Formula & Case & Functional & Remark & Result \\
\hline
amorphous HfO₂ with 6.7×10¹⁴ OH/cm² & reaction [C2H5O]* + HfI4 → I* + [C2H5O]HfI3 at a full inhibitor layer of ethanol (bound by EtOH + OH* → C2H5O* + H2O; 5.9 per nm²), less one molecule per cell,, supercell area 1.19 nm², p_gas = 10 Pa & transition-state theory on HSE06-D3(BJ)//r2SCAN+rVV10 & not checked against measurements; a lower path may exist; from a constrained structure, not a true saddle; one patch of a glass that a learned potential made; the top may be a constrained point on the way into the layer; with estimated vibrations & Arrhenius activation energy of the reaction from the adsorbed state at 250 °C 0.59 eV; log10[k(250 °C)/s⁻¹] for the adsorbed precursor state reacting 6.3; log10 of the reaction probability at 250 °C -1.3 \\
bare W(110) surface & reaction NMe3 → C3H8N* + H* (by C-H scission; NMe3 = trimethylamine), supercell area 1.13 nm², p_gas = 10 Pa & transition-state theory on r2SCAN+rVV10 & this method missed its lab check on sticking probabilities & Arrhenius activation energy of the reaction from the adsorbed state at 250 °C 0.42 eV; log10 of the prefactor of the reaction from the adsorbed state in s⁻¹ at 250 °C 12.5; log10[k(250 °C)/s⁻¹] for the adsorbed precursor state reacting 8.4; log10 of the backward rate constant (s⁻¹) at 250 °C -2.3; log10 of the reaction probability at 250 °C 0.0 \\
amorphous SiO₂ with 4.1×10¹⁴ OH/cm² & reaction O-H* + HfCl4 → O-HfCl3* + HCl at a full inhibitor layer of pivalic acid (bound by tBuCOOH + OH* → C5H9O2* + H2O; 2.8 per nm²), supercell area 1.45 nm², p_gas = 10 Pa & transition-state theory on r2SCAN+rVV10 & not checked against measurements; one patch of a glass that a learned potential made; the slab has a lower form; with estimated vibrations & Arrhenius activation energy of the reaction from the adsorbed state at 250 °C 0.63 eV; log10 of the prefactor of the reaction from the adsorbed state in s⁻¹ at 250 °C 13.1; log10[k(250 °C)/s⁻¹] for the adsorbed precursor state reacting 7.0; log10 of the backward rate constant (s⁻¹) at 250 °C 11.4; log10 of the reaction probability at 250 °C -0.4 \\
bare Co(0001) surface & reaction Ru(EtCp)2 → C14H17Ru* + H* (by C-H scission; Ru(EtCp)2 = bis(ethylcyclopentadienyl)ruthenium) at a full inhibitor layer of acetylacetone (enol) (bound by Hacac → C5H7O2* + ½ H2; 2.7 per nm²), supercell area 1.47 nm², p_gas = 10 Pa & transition-state theory on r2SCAN+rVV10 & not checked against measurements; the inhibitors move aside, over an unknown barrier; with estimated vibrations & Arrhenius activation energy of the reaction from the adsorbed state at 250 °C 2.55 eV; log10 of the prefactor of the reaction from the adsorbed state in s⁻¹ at 250 °C 13.1; log10[k(250 °C)/s⁻¹] for the adsorbed precursor state reacting -11.5; log10 of the backward rate constant (s⁻¹) at 250 °C -0.5; log10 of the reaction probability at 250 °C -23.4 \\
a-Si₃N₄ with 4.3 NH₂/nm² and 4.3 NH/nm² & reaction [CHO2]* + MoO2Cl2 → Cl* + [CHO2]MoO2Cl at a full inhibitor layer of HCOOH (bound by HCOOH + NH2* → CHO2* + NH3; 4.3 per nm²), supercell area 1.16 nm², p_gas = 10 Pa & transition-state theory on rev-vdW-DF2//r2SCAN+rVV10 & not checked against measurements; from a constrained structure, not a true saddle; its edge-sharing tetrahedra may be unusually reactive; one patch of a glass that a learned potential made; the slab has a lower form; with estimated vibrations & Arrhenius activation energy of the reaction from the adsorbed state at 400 °C 0.51 eV; log10[k(400 °C)/s⁻¹] for the adsorbed precursor state reacting 9.4; log10 of the reaction probability at 400 °C -3.5 \\
a-Al₂O₃ surface covered with fluorine at 7.2 atoms/nm² & reaction Ru(tmm)(CO)3 → Ru(tmm)(CO)2* + CO (Ru(tmm)(CO)3 = tricarbonyl(trimethylenemethane)ruthenium), supercell area 1.11 nm², p_gas = 10 Pa & transition-state theory on ωB97M-V//r2SCAN+rVV10 & r2SCAN+rVV10 missed its lab check on sticking probabilities; one patch of a glass that a learned potential made; the slab has a lower form & Arrhenius activation energy of the reaction from the adsorbed state at 250 °C 1.53 eV; log10[k(250 °C)/s⁻¹] for the adsorbed precursor state reacting -1.8; log10 of the backward rate constant (s⁻¹) at 250 °C 9.6; log10 of the reaction probability at 250 °C -10.5 \\
bare Mo(110) surface & reaction Mo(NMe2)4 → Mo(NMe2)3* + NMe2* (Mo(NMe2)4 = tetrakis(dimethylamido)molybdenum) at a full inhibitor layer of (dimethylamino)trimethylsilane (bound by SiMe3(NMe2) → SiC5H14N* + ½ H2; 2.0 per nm²), less one molecule per cell,, supercell area 1.54 nm², p_gas = 10 Pa & transition-state theory on r2SCAN+rVV10 & not checked against measurements; with estimated vibrations & Arrhenius activation energy of the reaction from the adsorbed state at 250 °C 0.17 eV; log10 of the prefactor of the reaction from the adsorbed state in s⁻¹ at 250 °C 13.1; log10[k(250 °C)/s⁻¹] for the adsorbed precursor state reacting 11.4; log10 of the backward rate constant (s⁻¹) at 250 °C 6.0; log10 of the reaction probability at 250 °C 0.0 \\
bare Ru(0001) surface & reaction thiophene → C4H3S* + H* (by C-H scission), supercell area 1.01 nm², p_gas = 10 Pa & transition-state theory on optB88-vdW//r2SCAN+rVV10 & r2SCAN+rVV10 missed its lab check on sticking probabilities; with estimated vibrations & Arrhenius activation energy of the reaction from the adsorbed state at 250 °C 0.82 eV; log10[k(250 °C)/s⁻¹] for the adsorbed precursor state reacting 5.6; log10 of the backward rate constant (s⁻¹) at 250 °C 8.2; log10 of the reaction probability at 250 °C 0.0 \\